Computed values

* Ni<sub>4</sub>Zn intermetallic (#166): HISS (remark: doubtful: the cells may be in different spin or electronic states, so their differences needn't come from the stated change) DOS within ~0.2 eV of E<sub>F</sub> 0.240 states/eV per atom, spin polarization P close to the Fermi level -15.80 %, highest spin moment of any atom 1.136 Bohr magnetons
* (100)-oriented B19 NbPt surface, slab thickness = 11.5 Å: HSE06 DOS within ~0.2 eV of E<sub>F</sub> 0.727 states/eV per atom
* Sr<sub>3</sub>RhIn<sub>3</sub>Sn<sub>2</sub> intermetallic (#157), neutral V<sub>Sr</sub> defect, 27-atom supercell: r2SCAN (remark: doubtful: the average over energy may be far from the value at the Fermi level itself, and can even change the other way) DOS within ~0.4 eV of E<sub>F</sub> 0.542 states/eV per atom
* barium gold phosphide BaAu<sub>2</sub>P<sub>4</sub> (#70), Sn<sub>P</sub> defect, sublattice concentration 1/16: vdW-DF2 (remark: doubtful: it includes the strain energy of another functional's geometry) substitution energy E<sub>sub</sub> 0.90 eV
* (010)-oriented ordered Cs<sub>0.2</sub>Rb<sub>0.8</sub>F surface (#12), slab thickness = 8.0 Å: r2SCAN E<sub>vac</sub> − E<sub>VBM</sub> 5.59 eV
* Zr2AuB2 (Cmmm), (110) surface, 6.1 Å film: optB88-vdW vacuum work function 3.49 eV
* Nb3Mo5CN7 (Pm): HSE06 DOS within ~0.4 eV of E<sub>F</sub> 0.230 states/eV per atom
* Rh<sub>5</sub>Ni<sub>4</sub> intermetallic (#139), (101)-oriented surface, slab thickness = 13.2 Å: r2SCAN average nearest-neighbour interatomic distance 2.531 angstrom, film thickness measured between the outermost atomic centers 11.98 angstrom, closest atom–atom distance 2.453 angstrom
* cesium rubidium calcium arsenide CsRbCa<sub>2</sub>As<sub>2</sub> (#99): PBEsol+D3(BJ) volume per atom 32.9 A^3/atom
* As7 B3 Ga4 (#8), neutral V<sub>As</sub> defect (site 6 of 7), vs. pure elements, 42 atoms/cell: PBEsol (remark: doubtful) defect formation energy 1.78 eV
* 1T-PtSe<sub>2</sub>: r2SCAN+rVV10 unit cell dimension a 3.730 angstrom, lattice constant c 5.329 angstrom; vs experiment: a = 3.73, c = 5.07 Å (CdI2 type, X-ray diffraction)
* Ca1 Cu2 O4 Sb2 Se2 (#12), Ge<sub>Sb</sub> defect, sublattice concentration 1/8: PET-MAD-S 1.6 (machine-learned potential) (remark: doubtful: it includes the strain energy of another functional's geometry) substitution energy E<sub>sub</sub> 0.28 eV
* AuAgF5 (C2/c), Cd substituting for Ag, 1 in 4: HSE06+D3(BJ) (remark: doubtful) calculated largest gap near E<sub>F</sub> 2.294 eV
* ordered Si<sub>0.5</sub>Ge<sub>0.25</sub>Sn<sub>0.25</sub> (#40), C<sub>Ge</sub> defect, sublattice concentration 1/8: r2SCAN substitution energy E<sub>sub</sub> 2.02 eV
* Nb1 S3 Se3 W2 (#156), neutral V<sub>S</sub> defect (site 3 of 3), 36-atom supercell: LDA (remark: doubtful: the cells may differ in a second way, such as a distortion that only some of them made, so their differences needn't come from the stated change) DOS within ~0.4 eV of E<sub>F</sub> 0.299 states/eV per atom
* YIrInGa<sub>4</sub> intermetallic (#123): r2SCAN DOS within ~0.4 eV of E<sub>F</sub> 0.278 states/eV per atom
* Ru<sub>2</sub>NiCuAl<sub>2</sub> intermetallic (#99), neutral V<sub>Ru</sub> defect (next to 8 Al, 1 Ni and 5 Ru), vs. pure elements, 24 atoms/cell: LDA (remark: doubtful: it includes the strain energy of another functional's geometry) defect formation energy 1.32 eV
* ordered Rb<sub>0.5</sub>Na<sub>2.5</sub>As (#71), neutral V<sub>Na</sub> defect (2-fold site), 32-atom supercell: r2SCAN (remark: doubtful) total spin moment m<sub>s</sub> of the cell 1 Bohr magnetons
* C6 Ge1 Si6 Sn1 (#8), neutral C<sub>Si</sub> defect (site 1 of 6), 28-atom supercell: HSE06 DOS within ~0.4 eV of E<sub>F</sub> 0.067 states/eV per atom
* PbO (P63mc), sheet, 1 layer: LDA calculated bandgap energy 2.32 eV; vs experiment: bulk PbO (α, P4/nmm): band gap 1.96 eV (direct)
* hafnium tin platinum selenide HfSnPt<sub>2</sub>Se<sub>8</sub> (#10), Bi<sub>Hf</sub> defect, sublattice concentration 1/4: r2SCAN+D3(BJ) unit cell dimension a 6.435 angstrom, unit cell dimension b 3.785 angstrom, lattice constant c 11.65 angstrom, mean dopant-site bond length (CN = 6) 2.848 angstrom, change in cell volume per atom -0.275 %
* tantalum tungsten oxide Ta<sub>2</sub>W<sub>2</sub>O<sub>11</sub> (#166), 2D slab, 2-layer-thick film: r2SCAN+D3(BJ) average nearest-neighbour interatomic distance 1.811 angstrom, distance between the outermost atomic planes 17.52 angstrom, average interlayer spacing 8.367 angstrom
* Ca1 O6 Ra2 Se1 (#225), neutral V<sub>O</sub> defect, vs. pure elements, 40 atoms/cell: r2SCAN defect formation energy 3.17 eV
* TiNbGaAl intermetallic (#47), Mn<sub>Ti</sub> defect, sublattice concentration 1/8: r2SCAN unit cell dimension a 3.919 angstrom, unit cell dimension b 4.002 angstrom, lattice constant c 4.068 angstrom, mean dopant-site bond length (CN = 12) 2.811 angstrom, change in cell volume per atom -0.307 %